Computed values

## Ti4AgCu3 (Amm2)
PET-MAD-S 1.6 (machine-learned potential) results
remark: without LO-TO splitting
maximum zone-center phonon frequency (no LO-TO splitting): 312 cm⁻¹

## AuAgSn3 (C2), +4.5% uniaxial strain along [100], other dimensions held
r²SCAN results
DOS near EF (about ±0.2 eV): 0.377 states/eV per atom
tension-positive uniaxial stress: 3.219 GPa

## Cd4HgTe5 (R3m)
Stillinger-Weber (force field) results
single-crystal elastic constant C44: 16.98 GPa
Poisson's ratio (Voigt–Reuss–Hill average): 0.308
longitudinal sound velocity vl (polycrystalline): 3.272 km/s
speed of sound (shear waves, polycrystal): 1.724 km/s
Debye temperature (elastic): 177.2 K

## Cd2ZnS3 (I-4m2)
Stillinger-Weber (force field) results
average volume per atom: 23.0 Å³ per atom

## AlGa2Sb3S9, two-dimensional crystal
GGA-PBE results
theoretical Eg^dir: 1.192 eV

## LuScTa2O8 (P2)
HSE results
remark: doubtful
theoretical Eg^dir: 1.784 eV

## GaBNAs (P3m1)
PET-OMat-S (machine-learned potential) results
remark: doubtful: it includes the strain energy of another functional's geometry
ΔEf: -0.31 eV atom⁻¹

## 3C-SiC, -2% biaxial strain in the (001) plane
GFN1-xTB (tight binding) results
total energy per atom referenced to zero strain: 10.12 meV/atom
avg. in-plane stress (+ = tension): -7.313 GPa

## PtPdSi2 (P21/m)
PET-OMat-S (machine-learned potential) results
average volume per atom: 15.2 Å³ per atom

## TaNbO5 (Pm)
rSCAN results
theoretical Eg^dir: 2.769 eV

## Mo3Mn3IrAu (Pm)
PET-OMat-S (machine-learned potential) results
K0: 243 GPa

## ordered Sn0.5Si0.5O2 (Cc), -0.5% uniaxial strain along [100]
GGA-PBE results
remark: doubtful
hole effective mass (harmonic mean over directions): 5.657 mₑ

## YInAlN3 (P4mm), at 12 GPa
WC results
average volume per atom: 11.5 Å³ per atom

## SnGe2STe2 (Cm), +1% uniaxial strain along [010]
MACE-MPA-0 (machine-learned potential) results
total energy per atom referenced to zero strain: 0.299 meV/atom
tension-positive uniaxial stress: 0.351 GPa

## TiMoS4 (P-6m2)
LDA results
minimum optical phonon frequency ω_min at the Γ point (imaginary modes negative): 36.61 cm⁻¹

## CsLiCuF4 (P4/mmm)
r²SCAN results
magnetic moment per atom: 0.14 μB per atom